{"compound": "α-quartz silica", "system": "Fe_Si center, charge +1, spin 3/2, about C2 symmetry, nucleus: Si with 4 O at 1.59 to 1.66 Å, 3.21 Å from the atom with the most spin, mean of 2 alike", "method": "HSE06", "remark": "the isotropic part lacks core polarization", "isotropic ²⁹Si hyperfine parameter A_iso [MHz]": -9.78, "²⁹Si anisotropic hyperfine parameter b (with A∥ = a + 2b) [MHz]": -1.32}
{"compound": "beta-silicon nitride", "system": "C_N–P_Si complex, charge -1, spin 1/2, on the N site with 3 Si at a mean 1.74 Å, about Cs symmetry, nucleus: Si with 4 N at 1.71 to 1.74 Å, 5.87 Å from the atom with the most spin, mean of 2 alike", "method": "HSE06", "remark": "this charge is never the stable one; the isotropic part lacks core polarization", "isotropic ²⁹Si hyperfine parameter A_iso [MHz]": -15.9, "²⁹Si anisotropic hyperfine parameter b (with A∥ = a + 2b) [MHz]": -0.86}
{"compound": "diamond cubic Si", "space_group": "Fd-3m", "system": "vacancy of Si next to interstitial H, charge 0, spin 1/2, about Cs symmetry, nucleus: Si with 4 Si at 2.36 Å, 5.9 Å from the atom with the most spin, mean of 2 alike", "method": "HSE06", "remark": "the isotropic part lacks core polarization", "isotropic ²⁹Si hyperfine parameter A_iso [MHz]": -12.0, "²⁹Si anisotropic hyperfine parameter b (with A∥ = a + 2b) [MHz]": -1.99}
{"compound": "4H-silicon carbide", "space_group": "P63mc, #186", "system": "Al_Si–V_C complex, 4H polytype, charge -2, spin 1/2, on the hexagonal site of Si and the quasi-cubic site of C, about Cs symmetry, nucleus: Si with 3 C at 1.90 to 1.94 Å, with the most spin, mean of 2 alike", "method": "HSE06", "remark": "the isotropic part lacks core polarization", "isotropic ²⁹Si hyperfine parameter A_iso [MHz]": -347, "²⁹Si anisotropic hyperfine parameter b (with A∥ = a + 2b) [MHz]": -30.5}